{"compound": "Fe4NiAl3", "space_group": "Cmmm", "method": "LDA", "remark": "doubtful", "bulk modulus [GPa]": 223}
{"compound": "monoclinic Y6P5As", "space_group": "#12", "method": "GGA-PBEsol", "bulk modulus [GPa]": 90}